Q: What does r²SCAN give for a (100) film of Rh2AgSn2 (about 11 Å thick (on the ordered crystal's own axes), with Pd for the outermost Rh)?
A: The calculated band gap is 0.00 eV.

Task: estimate the MACE-MPA-0 (machine-learned potential) result for AlO<sub>4</sub>Os [P2<sub>1</sub>/c].
Answer: energy of formation -1.95 eV per atom

Q: What does SevenNet-0 (machine-learned potential) give for AlPd<sub>6</sub>Sn<sub>2</sub> [P-62m] (remark: doubtful: it relaxed to a cell whose proportions differ from the given one's by over 8%)?
A: The lowest optical phonon at the zone centre (negative if imaginary) is 55.38 cm⁻¹.

Task: estimate the PBEsol result for the (11-20) surface of ZrNbCAs [P-3m1] (8.4 Å film).
Answer: calculated band gap 0.00 eV

Q: What does PET-MAD-S 1.6 (machine-learned potential) give for a substitutional gallium impurity at the mercury site in ordered Cd<sub>0.75</sub>Hg<sub>0.25</sub>S [P-43m] (1 in 4)?
A: The substitution energy is -1.18 eV.

Q: What does rVV10 give for a substitutional arsenic impurity at the selenium site (site 1 of 3) in S<sub>4</sub>Se<sub>4</sub>Sn<sub>3</sub>Ta [Pm] (1 in 8)?
A: The substitution energy is 0.95 eV.

Q: What does PET-MAD-S 1.6 (machine-learned potential) give for Cu<sub>2</sub>Nb [P6/mmm]?
A: The elastic constant C44 is 40.81 GPa, the Poisson's ratio (Hill average) is 0.314, the longitudinal speed of sound in a polycrystal is 5.088 km/s, the transverse speed of sound in a polycrystal is 2.648 km/s and the elastic Debye temperature is 369.6 K.

Task: estimate the r²SCAN result for a neutral zinc vacancy (site 4 of 4) in ordered Cd<sub>0.2</sub>Zn<sub>0.8</sub>Te [Cm] (30-atom cell).
Answer: mean outward shift of the defect site's first shell of neighbours -0.133 Å and largest shift of a host atom 0.233 Å

Task: estimate the r²SCAN0 result for a neutral arsenic-on-niobium antisite (site 3 of 3) in As<sub>3</sub>Nb<sub>4</sub>P<sub>3</sub>Ta<sub>2</sub> [C2] (36-atom cell) (remark: doubtful: the moment doesn't fit the electron count, so bands are partly filled on this k-mesh).
Answer: calculated gap between filled and empty levels 0.000 eV, net spin moment of the cell 0.750 μB and largest spin moment on one atom 0.219 μB

Task: estimate the PBEsol+DMFT result for CuPdSn (0 0 1) [I4/mmm] (20.3 Å film).
Answer: largest lasting moment of a d shell in the paramagnet 0.009 μB, largest instantaneous moment of a d shell 0.638 μB and mass enhancement of the quasiparticles 1.002

Q: What does r²SCAN give for a substitutional silver impurity at the palladium site (site 2 of 4) in Pd<sub>9</sub>V<sub>2</sub>Y [P4/mmm] (1 in 18) (remark: doubtful)?
A: The substitution energy is 0.54 eV.

Task: estimate the HSE06 result for a substitutional silver impurity at the rhodium site in RhSi<sub>2</sub>Y<sub>2</sub> [C2/m] (1 in 6).
Answer: substitution energy 2.17 eV

Task: estimate the HSE06 result for the (010) surface of Ba2N2At [C2/c] (8.8 Å film).
Answer: calculated band gap 1.07 eV

Task: estimate the PBEsol result for PV<sub>2</sub> [Pnma].
Answer: density of states within about 0.4 eV of the Fermi level 0.809 states/eV per atom

Task: estimate the r²SCAN+rVV10 result for Co substituting for Ni in MnNiZn6 [P4/mmm] (1 in 4) (remark: doubtful: it includes the strain energy of another functional's geometry).
Answer: substitution energy 0.49 eV

Q: What does rVV10 give for Al<sub>3</sub>Ga<sub>3</sub>In<sub>2</sub>S<sub>4</sub>Te<sub>4</sub> [Cm]?
A: The energy of mixing from InGa3Te2S2 and InAl3Te2S2 in the P3m1 structure is -14.96 meV/atom.